DFT results

According to DFT (PBEsol), GB diffusion of Si in the Σ5 (210)[001] symmetric tilt GB of fcc Cu (remark: the same calculation in r2SCAN missed its lab check) has an energy penalty for substitutional occupancy by Si relative to its most stable state there of 0.00 eV, an energy of the Si_Cu–V_Cu pair relative to the most stable Si state there of 0.39 eV and an energy of the Si interstitial/interstitialcy relative to the lowest-energy Si configuration there of 0.21 eV.